Simulation summary

1. an isolated pair of neutral Si and Tl atoms, lowest electronic state found, relative to the separate atoms: scalar-relativistic ωB97M-V (remark: not checked against measurements) interaction energy (0.6 Å apart) 931.1 eV, interaction energy (0.7 Å apart) 561.0 eV, interaction energy (0.8 Å apart) 348.5 eV, interaction energy (0.9 Å apart) 217.4 eV
2. bare Cu(111) versus β-Si$_{3}$N$_{4}$(0001) with 6.0 OH and 6.0 NH per nm², initial uptake of Hf(NO3)4 with no inhibitor, P$_{prec}$ = 10 Pa: transition-state theory on rev-vdW-DF2//r2SCAN+rVV10 (no better than guessing on published processes) (remark: this method missed its lab check on sticking probabilities; first steps on ideal surfaces, not a film's selectivity; the limits are for a further step that takes 1 s or no time; the slab has a lower form; this approach missed its lab check on selectivity; uptake on Cu(111) may be too high; uptake on hydroxylated Si3N4 may be too high) lower limit of log10 of the uptake rate on Cu(111) over that on hydroxylated Si3N4 (150 °C) 0.0, upper limit of log10 of the uptake rate on Cu(111) over that on hydroxylated Si3N4 (150 °C) 2.3
3. gas-phase dissociation ZnHEt⁺ → ZnH + C2H5⁺: ωB97M-V//ωB97X-D3(BJ) (remark: not checked against measurements) dissociation energy at 0 K 2.07 eV
4. third transition state for Ga–P bond cleavage in GaCl$_{2}$(H$_{2}$O)-PH$_{2}$ (GaP cluster model) by H$_{3}$PO$_{4}$ in water, 3 further explicit waters, etchant at 1 mol/L, a path on which the metal first binds the new group; at this point: Ga-P breaks: ωB97M-V/SMD//B3LYP-D4 Ga-P Wiberg bond order (bond to the leaving group) 0.24, intrinsic atomic orbital charge on the central Ga 0.98 e, intrinsic atomic orbital charge on the leaving P 0.14 e
5. the reaction cyclo[C(CH)CHCHCHCH]* → cyclo[C(C)CHCHCHCH]* + H* on Ru(0001): harmonic transition-state theory on RPBE//rev-vdW-DF2 log10 of the forward rate constant in s⁻¹ (200 °C) 9.9, log10 of the forward rate constant in s⁻¹ (300 °C) 10.5, log10 of the forward rate constant in s⁻¹ (400 °C) 10.9, log10 of the backward rate constant in s⁻¹ (300 °C, per site at unit coverages) 7.8
6. H$_{2}$SO$_{4}$-assisted hydrolysis of the Si–N bond in the silicon nitride cluster model Si(NH$_{2}$)$_{2}$F-NHSiH$_{3}$ in aqueous solution, 1 M pre-complexed etchant, +3 explicit H2O, associative route: LC-ωPBE-D3(BJ)/SMD//B3LYP-D4 (remark: this method missed its lab check) Gibbs energy of the fourth intermediate relative to the separated reactants (adduct, 25 °C) -73.6 kJ/mol, Gibbs energy of the fifth transition state relative to the separated reactants (2 H transfers, 25 °C) -63.2 kJ/mol, Gibbs energy of the fifth intermediate relative to the separated reactants (adduct, 25 °C) -120.6 kJ/mol, Gibbs energy of the sixth transition state relative to the separated reactants (Si-O breaks, 25 °C) -49.6 kJ/mol, Gibbs energy of the sixth intermediate relative to the separated reactants (adduct, 25 °C) -61.7 kJ/mol, Gibbs energy of the seventh transition state relative to the separated reactants (Si-O forms, 25 °C) -46.6 kJ/mol
7. β-Si$_{3}$N$_{4}$, nearest-neighbor O$_{i}$–O$_{i}$ pair, charge -1, spin 1/2, about C1 symmetry, nucleus: Si with 4 N at 1.72 to 1.74 Å, 2.61 Å from the atom with the most spin: HSE06 (remark: the isotropic part lacks core polarization) principal ²⁹Si hyperfine value (smallest in size) -49.1 MHz, principal ²⁹Si hyperfine value (middle in size) -50.1 MHz, principal ²⁹Si hyperfine value (largest in size) -64.7 MHz
8. amorphous HfO$_{2}$ bearing 6.7 OH groups per square nanometer, intact adsorbed NF3, adsorption density 0.84 nm⁻²: r2SCAN on r2SCAN+rVV10 geometries (remark: one small patch, and a learned potential made the glass) shift of the vacuum level by the adsorbate (relative to the adsorbate-free surface) -0.05 eV
9. orthorhombic Hf$_{0.5}$Zr$_{0.5}$O$_{2}$ (space group Pbca, antipolar), in-plane lattice fixed to the polar phase's (111) plane at +2% biaxial strain, most stable orientation of this phase, one Hf$_{16}$Zr$_{16}$O$_{64}$ special quasirandom structure: r2SCAN+rVV10 volume per cation site 34.13 Å³, mean in-plane stress (positive if tensile) 8.4 GPa
10. bare RuAl(110), surface Ru atom (bonded to H, 6 Al and 4 Ru; level with the adsorbate-free surface's top heavy atom) beside reacted Si(OEt)4 (split into C6H15O3Si (on Al and Ru) and C2H5O (on Al and Ru)), coverage 1.00 per nm²: r2SCAN ΔSCF on r2SCAN+rVV10 geometries (remark: its lab check passed, but had no case like this; other products may be lower) core-level Ru 3d5/2 binding-energy shift (relative to the substrate's own line) -0.24 eV, initial-state part of the Ru 3d5/2 shift (relative to the substrate's own line) -0.14 eV, final-state (screening) part of the Ru 3d5/2 shift (relative to the substrate's own line) -0.10 eV
11. clean monoclinic ZrO$_{2}$(-111) substrate after NbCl$_{5}$ adsorption, molecular adsorption, coverage 0.75 nm⁻²: ωB97M-V//r2SCAN+rVV10 (remark: not checked against measurements) adsorption energy (negative if bound) -3.63 eV
12. interstitial H near the interface of SiO2 on Si(001) under 1.5% biaxial compression, d = 8.3 Å into Si from interface 1, 2-fold Si coordination for q = +1, 1-fold for q = -1: HSE06 (remark: one site in one model; this method missed its lab check) effective correlation energy U (charge 0) -0.25 eV
13. gas-phase reaction CrF4 → CrF3 + F: CCSD(T)//PBE0-D3(BJ) bond dissociation enthalpy at 298 K 358.8 kJ/mol
14. amorphous InGaZnO4 (cooled at 3 K/ps), O atom (bonded to 1 Ga and 3 Zn at 1.91 to 2.03 Å), defect-free, quenched sample 8: LAK on r2SCAN geometries (remark: such values missed their lab check; a learned potential made the glass) quadrupole coupling C_Q of ¹⁷O 1.99 MHz
15. Cu [Fm-3m], F-P pair (F on Cu's site and P on Cu's site), 108-site supercell, 3.05 Å apart, on lattice sites 2.53 Å apart, sharing no host neighbours: r2SCAN shortest P-Cu distance 2.44 Å, displacement of P off the lattice site 0.06 Å
16. the third transition state in the aqueous cleavage of the In-As bond of InCl2(H2O)-AsH2 (a cluster model of InAs) by HF, 3 further explicit waters, etchant at 1 mol/L, a path on which the metal first binds the new group; at this point: In-As breaks: ωB97M-V/SMD//B3LYP-D4 (remark: the vibrations don't confirm a saddle) In-As Wiberg bond order (bond to the leaving group) 0.10, intrinsic atomic orbital charge on the central In 1.35 e, intrinsic atomic orbital charge on the leaving As 0.15 e
17. free-standing (101) slab of tetragonal (P42/nmc) HfO$_{2}$ with 6 cation layers, indexed on a 3.6 × 3.6 × 5.2 Å cell, bare, doped with 1 Zr for Hf per 45 Å² cell, dopants in the middle layers: one-shot HSE06 on r2SCAN+rVV10 orbitals and geometries (remark: not checked against measurements; the doped film is only metastable; the k-mesh can miss a band edge) ionisation energy (mean of both faces) 7.91 eV, electron affinity (mean of both faces) 2.02 eV, theoretical band gap (counting any surface states) 5.89 eV
18. first intermediate in the aqueous oxidation of the Ge-Si bond of Ge(OSiH3)(SiH3)2-SiH3 (a cluster model of SiGe under its native oxide) by H2O2, 3 further explicit waters, etchant at 1 mol/L, multistep oxidation; at this point: with the bond whole: B3LYP-D4/C-PCM Ge-Si distance (bond to the leaving group) 2.826 Å
19. adsorbate-free anatase TiO$_{2}$(101), ordered monolayer of the amine C6H7N (R-NH2 → RNH2*, R = phenyl), 2.58 molecules/nm², 1 per cell: rev-vdW-DF2 (remark: this kind of calculation missed its lab check) monolayer thickness (from the uncoated surface's top atom to the molecules', not counting H) 3.5 Å
20. bond scission of adsorbed Al(CH$_{3}$)Cl$_{2}$ that gives Al(CH$_{3}$)Cl* and Cl* on rhodium (211): rev-vdW-DF2 (remark: this method puts whole depositions too far uphill) reaction energy (each species adsorbed separately) -0.39 eV
21. reaction MoHCp(CO)3* + H* → MoH(CO)3* + CpH* on Mo(110): rev-vdW-DF2 (remark: this method missed its lab check; only an estimate, as no saddle converged; further bonds break past the saddle) activation barrier from the separately adsorbed reactants 3.35 eV
22. the gas-phase dissociative electron attachment e⁻ + N2H4 → NH2⁻ + NH2, parent molecule: hydrazine: r2SCAN-D4//ωB97X-D3(BJ) (remark: not checked against measurements) thermochemical threshold energy at 0 K 1.91 eV
23. amorphous InGaZnO_x (In/Ga/Zn molar ratio 1/1/4), O atom (bonded to 3 In and 1 Zn; to 2 In and 1 Zn without the defect; 3.36 Å from the defect) at interstitial H (charge -1; as H on metal; nearest metals Ga at 1.5 Å, In at 2.3 Å, Zn at 2.5 Å, Zn at 2.5 Å and Zn at 3.1 Å): LAK on r2SCAN geometries (remark: such values missed their lab check; a learned potential made the glass; usually not the lowest form at this charge; includes a lasting rearrangement of the glass) quadrupole coupling C_Q of ¹⁷O 2.07 MHz
24. Er-doped wurtzite GaN with Er on 25% of cation sites, zero stress, one Ga$_{36}$Er$_{12}$N$_{48}$ special quasirandom structure (SQS), single-domain: LDA (remark: the same calculation in r2SCAN+rVV10 missed its lab check) piezoelectric constant d33 11.2 pm/V, piezoelectric constant d31 -4.9 pm/V, piezoelectric constant d15 -4.6 pm/V, piezoelectric constant d33,f of a clamped film (along c) 6.48 pm/V